DFT results

DFT (LDA) gives SnAg2Cu (Fm-3m) (at 12 GPa) a volume of 15.1 Å³/atom.